First-principles data

Crystal & Symmetry & Functional & Result \\
\hline
Na₂Sn₃S₄ & R3̄m & r2SCAN+rVV10 & E_f -0.5 eV per atom \\
Ti4GeSi7 & P-1 & PBEsol+DMFT at 600 K with a fixed double counting, paramagnetic & paramagnetic DMFT band gap 0.0 eV; DMFT mass enhancement 1.12; DMFT electronic specific heat coefficient per formula unit 7.6 mJ/(mol K²); maximum DMFT instantaneous local moment √⟨m_z²⟩ 1.64 μB; max. long-lived local moment mz (DMFT, PM phase) 0.09 μB \\
SrSn₂Sb₂ & R3̄m & r2SCAN+rVV10 & average volume per atom 32 A^3/atom \\
Y₂Mg₃P₄ & P2/m & r2SCAN+rVV10 & E_f -1.2 eV per atom \\
SbSiTe₄ & P3 & r2SCAN+rVV10 & magnetic moment 0.0 Bohr magnetons per atom \\
MgTa₂N₄ & I4̄2d & B3LYP & magnetic moment 0.0 Bohr magnetons per atom \\
Cs₂CdSe₃ & Cc & HSE06 & calculated minimum direct band gap 2.71 eV; bandgap calculated with spin–orbit coupling (SOC) 2.32 eV \\
Na₃CdBiO & Cmcm & r2SCAN+rVV10 & calculated band gap 0.0 eV \\